Calculated properties

LAK ΔSCF on r²SCAN geometries run on a-In-Zn-O (cation ratio In:Zn = 1:5), Zn atom (neighbours O at 1.91, 1.95, 1.98 and 2.02 Å; nearest metal Zn at 2.66 Å; 3.19 Å from the defect) at an O vacancy (charge +2; the missing O was bonded to 2 In and 2 Zn; nearest metals In at 2.2 Å, Zn at 2.2 Å, In at 2.4 Å, Zn at 2.5 Å and Zn at 3.2 Å) (remark: not checked against measurements; a learned potential made the glass; the structure isn't a minimum in HSE06; without the cell's charged background, about 0.2 eV higher per unit of positive charge) finished: ΔBE(Zn 2p) relative to the Zn mean in the defect-free film = 0.09 eV
r²SCAN ΔSCF run on In-Ga-Zn oxide (amorphous, 1:4:1 metal atomic ratio), nearest metal to an H on metal at interstitial H (charge -1) (remark: not checked against measurements; a learned potential made the glass; without the cell's charged background, about 0.2 eV higher per unit of positive charge; some sites include a lasting rearrangement of the glass; most sites probably have a lower form) finished: min. ΔBE(Zn 2p) (5 Zn sites, vs. mean Zn BE of the defect-free film) = -0.31 eV, Zn 2p binding energy minus its mean over Zn atoms in the defect-free film, highest of 5 sites where the atom in question is Zn = 0.55 eV
LAK ΔSCF on r²SCAN geometries run on amorphous In-Ga-Zn oxide (In:Ga:Zn = 1:1:4), Zn atom (neighbours O at 1.87, 1.88 and 1.96 Å; nearest metal Zn at 2.86 Å; 2.35 Å from the defect) at an O vacancy (charge +2; the missing O was bonded to 1 Ga and 2 Zn; nearest metals Zn at 2.1 Å, Zn at 2.3 Å, Ga at 2.9 Å, Zn at 3.1 Å and Zn at 3.2 Å) (remark: not checked against measurements; a learned potential made the glass; without the cell's charged background, about 0.2 eV higher per unit of positive charge) finished: ΔBE(Zn 2p) relative to the Zn mean in the defect-free film = 0.64 eV
r²SCAN ΔSCF run on low-density non-crystalline InGaZnO4 (mass density 5.53 g/cm³), Zn atom (with a share of the trapped electrons; neighbours O at 1.98 and 1.98 Å; H at 1.94 Å; nearest metal Ga at 2.49 Å; 1.23 Å from the defect) at an O vacancy holding one H (charge -1; as H on metal; the missing O was bonded to 1 Ga and 2 Zn; nearest metals Zn at 1.2 Å, Zn at 1.8 Å, Ga at 1.9 Å, Zn at 3.3 Å and Ga at 3.8 Å) (remark: not checked against measurements; a learned potential made the glass; it may ionize in a larger cell; metals trap two of the electrons, and in HSE06 such forms are almost never as stable as charge +1; without the cell's charged background, about 0.2 eV higher per unit of positive charge) finished: ΔBE(Zn 2p) relative to the Zn mean in the defect-free film = -0.25 eV
LAK ΔSCF on r²SCAN geometries run on a-Ga-Zn-O (cation ratio Ga:Zn = 1:5), Zn atom (neighbours O at 1.94, 1.95 and 1.98 Å; H at 1.64 Å; nearest metal Zn at 2.59 Å; 1.64 Å from the defect) at interstitial H (charge -1; as H on metal; nearest metals Zn at 1.6 Å, Zn at 1.7 Å, Zn at 2.4 Å, Zn at 2.4 Å and Zn at 3.0 Å) (remark: not checked against measurements; a learned potential made the glass; usually not the lowest form at this charge; without the cell's charged background, about 0.2 eV higher per unit of positive charge) finished: ΔBE(Zn 2p) relative to the Zn mean in the defect-free film = 0.10 eV
HSE06 ΔSCF on r²SCAN geometries run on amorphous In-Zn oxide (In:Zn = 2:1), Zn atom (neighbours O at 1.89, 2.00, 2.23 and 2.30 Å; H at 1.74 Å; nearest metal In at 3.11 Å; 1.74 Å from the defect) at an O vacancy holding one H (charge +1; as H on metal; the missing O was bonded to 4 In and 1 Zn; nearest metals Zn at 2.1 Å, In at 2.3 Å, In at 2.3 Å, In at 2.5 Å and In at 2.7 Å) (remark: not checked against measurements; a learned potential made the glass; without the cell's charged background, about 0.2 eV higher per unit of positive charge) finished: ΔBE(Zn 2p) relative to the Zn mean in the defect-free film = 0.33 eV
LAK ΔSCF on r²SCAN geometries run on a-Ga-Zn-O (cation ratio Ga:Zn = 1:2), Zn atom (with a share of the trapped electrons; neighbours O at 1.89, 2.03 and 2.28 Å; nearest metal Zn at 2.47 Å; 3.88 Å from the defect) at interstitial H (charge -1; as a hydroxyl; nearest metals Zn at 2.4 Å, Zn at 2.4 Å, Zn at 2.7 Å, Zn at 2.9 Å and Ga at 3.3 Å) (remark: not checked against measurements; a learned potential made the glass; metals trap two of the electrons, and in HSE06 such forms are almost never as stable as charge +1; includes a lasting rearrangement of the glass; without the cell's charged background, about 0.2 eV higher per unit of positive charge) finished: ΔBE(Zn 2p) relative to the Zn mean in the defect-free film = 0.02 eV
HSE06 ΔSCF on r²SCAN geometries run on zinc-blende ZnSe, tin incorporated on the zinc sublattice, charge 0, atom: Zn with 4 Se at 2.44 to 2.46 Å, 4.1 Å from the defect (remark: such values missed their lab check, which had only other elements) finished: binding-energy shift of the Zn 2p photoemission peak from its position in the defect-free material = 0.00 eV
PBEsol ΔSCF on HSE06 geometries run on a-HfO2/a-In3GaZn2O8 stack, Zn atom (bonded to 3 O at 1.85 to 1.94 Å; 2.1 Å from the defect's centre; 1.5 Å into the amorphous In3GaZn2O8 from the interface) at an O vacancy (charge +2; 0.5 Å into the amorphous In3GaZn2O8 from the interface) in a stack (remark: atoms' shifts narrowly missed their lab check; one small model of the interface; includes a wider rearrangement of the stack) finished: Zn 2p CLS vs. the same atom with the defect absent = 1.30 eV, initial-state Zn 2p binding energy shift relative to the same atom in the defect-free structure = 1.48 eV, final-state component of the Zn 2p CLS vs. the same atom in the defect-free cell = -0.18 eV
HSE06 ΔSCF on r²SCAN geometries run on In-Ga-Zn oxide (amorphous, 3:1:1 metal atomic ratio), Zn atom (neighbours O at 1.88, 1.91 and 1.93 Å; nearest metal In at 3.02 Å), defect-free, melt-quenched sample 6 (remark: not checked against measurements; a learned potential made the glass) finished: ΔBE(Zn 2p) relative to the Zn mean in the defect-free film = 0.88 eV
LAK ΔSCF on r²SCAN geometries run on amorphous In-Ga-Zn oxide (In:Ga:Zn = 2:1:2), Zn atom (neighbours O at 1.95, 2.04, 2.08, 2.15 and 2.32 Å; nearest metal In at 3.05 Å), defect-free, quenched sample 7 (remark: not checked against measurements; a learned potential made the glass) finished: ΔBE(Zn 2p) relative to the Zn mean in the defect-free film = -0.02 eV
r²SCAN ΔSCF run on In-Ga-Zn oxide (amorphous, 3:2:1 metal atomic ratio), Zn atom (neighbours O at 1.94, 1.97, 2.02 and 2.08 Å; nearest metal In at 3.00 Å; 2.35 Å from the defect) at an O vacancy (charge +2; the missing O was bonded to 1 Ga and 3 Zn; nearest metals Zn at 2.4 Å, Zn at 2.5 Å, Zn at 2.6 Å, Ga at 2.7 Å and In at 3.1 Å) (remark: not checked against measurements; a learned potential made the glass; without the cell's charged background, about 0.2 eV higher per unit of positive charge) finished: ΔBE(Zn 2p) relative to the Zn mean in the defect-free film = 0.24 eV
HSE06 ΔSCF on r²SCAN geometries run on amorphous In-Zn oxide (In:Zn = 1:2), Zn atom (neighbours O at 1.98, 2.01 and 2.02 Å; H at 1.63 Å; nearest metal Zn at 2.68 Å; 1.63 Å from the defect) at an O vacancy holding one H (charge +1; as H on metal; the missing O was bonded to 3 Zn; nearest metals Zn at 1.7 Å, Zn at 1.8 Å, Zn at 2.7 Å, Zn at 2.9 Å and Zn at 3.2 Å) (remark: not checked against measurements; a learned potential made the glass; without the cell's charged background, about 0.2 eV higher per unit of positive charge) finished: ΔBE(Zn 2p) relative to the Zn mean in the defect-free film = 0.73 eV
HSE06 ΔSCF on r²SCAN geometries run on a-In-Zn-O (cation ratio In:Zn = 5:1), Zn atom (with a share of the trapped electrons; neighbours O at 1.94, 1.96 and 2.06 Å; nearest metal In at 2.65 Å; 4.12 Å from the defect) at interstitial H (charge -1; as a hydroxyl; nearest metals In at 2.5 Å, In at 2.6 Å, In at 2.6 Å, In at 2.8 Å and In at 2.9 Å) (remark: not checked against measurements; a learned potential made the glass; it may ionize in a larger cell; metals trap two of the electrons, and in HSE06 such forms are almost never as stable as charge +1; without the cell's charged background, about 0.2 eV higher per unit of positive charge) finished: ΔBE(Zn 2p) relative to the Zn mean in the defect-free film = -0.21 eV
r²SCAN ΔSCF run on amorphous Ga-Zn oxide (Ga:Zn = 5:1), Zn atom (neighbours O at 1.95, 2.13, 2.26, 2.28, 2.32 and 2.39 Å; nearest metal Ga at 3.11 Å), defect-free, quenched sample 5 (remark: not checked against measurements; a learned potential made the glass) finished: ΔBE(Zn 2p) relative to the Zn mean in the defect-free film = 0.10 eV
PBEsol ΔSCF on r²SCAN geometries run on hexagonal gallium mononitride, defect pair of zinc incorporated on the gallium sublattice and germanium incorporated on the gallium sublattice, charge 0, atom: Zn with 4 N at 2.00 to 2.07 Å, part of the defect (remark: such values missed their lab check, which had only other elements) finished: Zn 2p XPS chemical shift vs. Zn on the Ga site (q = -1) = 0.49 eV
r²SCAN ΔSCF run on In-Ga-Zn oxide (amorphous, 3:1:2 metal atomic ratio), Zn atom (neighbours O at 1.96, 1.96 and 1.97 Å; H at 1.62 Å; nearest metal Ga at 2.91 Å; 1.62 Å from the defect) at an O vacancy holding two H (charge 0; as two H on metals; the missing O was bonded to 1 In and 2 Zn; nearest metals Zn at 2.0 Å, In at 2.0 Å, Zn at 2.3 Å, In at 3.2 Å and Ga at 3.5 Å) (remark: not checked against measurements; a learned potential made the glass) finished: ΔBE(Zn 2p) relative to the Zn mean in the defect-free film = -0.03 eV
LAK ΔSCF on r²SCAN geometries run on amorphous In-Ga-Zn oxide (In:Ga:Zn = 1:3:6), nearest metal to an H on metal at an O vacancy holding two H (charge 0) (remark: not checked against measurements; a learned potential made the glass) finished: Zn 2p BE shift vs. the defect-free film's Zn mean (average of 7 Zn sites) = 0.44 eV, min. ΔBE(Zn 2p) (7 Zn sites, vs. mean Zn BE of the defect-free film) = 0.12 eV, Zn 2p binding energy minus its mean over Zn atoms in the defect-free film, highest of 7 sites where the atom in question is Zn = 0.88 eV, 1σ of the Zn 2p CLS (N = 7 sites with Zn as that atom) = 0.31 eV
LAK ΔSCF on r²SCAN geometries run on a-Ga-Zn-O (cation ratio Ga:Zn = 1:1), Zn atom (with a share of the trapped electrons; neighbours O at 1.97, 1.99 and 2.05 Å; nearest metal Ga at 2.34 Å; 2.59 Å from the defect) at interstitial H (charge -1; as a hydroxyl; nearest metals Zn at 2.5 Å, Zn at 2.6 Å, Zn at 3.0 Å, Ga at 3.0 Å and Zn at 3.2 Å) (remark: not checked against measurements; a learned potential made the glass; metals trap two of the electrons; without the cell's charged background, about 0.2 eV higher per unit of positive charge) finished: ΔBE(Zn 2p) relative to the Zn mean in the defect-free film = -0.12 eV
HSE06 ΔSCF on r²SCAN geometries run on In-Ga-Zn oxide (amorphous, 1:2:1 metal atomic ratio), Zn atom (with a share of the trapped electrons; neighbours O at 1.94, 2.01 and 2.02 Å; nearest metal Ga at 2.44 Å; 1.58 Å from the defect) at an O vacancy holding one H (charge -1; as H on metal; the missing O was bonded to 2 In and 1 Ga; nearest metals Zn at 1.6 Å, Ga at 1.7 Å, In at 2.3 Å, In at 2.5 Å and In at 3.7 Å) (remark: not checked against measurements; a learned potential made the glass; metals trap two of the electrons, and in HSE06 such forms are almost never as stable as charge +1; without the cell's charged background, about 0.2 eV higher per unit of positive charge) finished: ΔBE(Zn 2p) relative to the Zn mean in the defect-free film = -0.37 eV
r²SCAN ΔSCF run on sphalerite (zinc monosulfide), zinc–sulfur divacancy, charge -2, atom: Zn with 3 S at 2.44 to 2.47 Å and 2 Zn at 2.82 Å, 1.8 Å from the defect (remark: such values missed their lab check, which had only other elements) finished: binding-energy shift of the Zn 2p photoemission peak from its position in the defect-free material = -0.63 eV, initial-state contribution to the Zn 2p core-level shift relative to the perfect crystal = -0.55 eV, screening contribution to the Zn 2p binding-energy shift with respect to the pristine crystal = -0.08 eV